When CaV3O5 (P21/m) is calculated with r²SCAN+U, the stiffness matrix element C44 is 80.6 GPa, the stiffness matrix element C55 is 123 GPa, the stiffness matrix element C66 is 84.3 GPa, the stiffness matrix element C15 is -6.3 GPa, the stiffness matrix element C25 is 3.6 GPa and the stiffness matrix element C35 is -6.9 GPa.

We ran r2SCAN on ScNiGa2 (Cmcm) and found that its mean net atomic charge of Sc from Bader analysis is 1.55 e, its mean net atomic charge of Ni from Bader analysis is -0.92 e and its mean net atomic charge of Ga from Bader analysis is -0.32 e.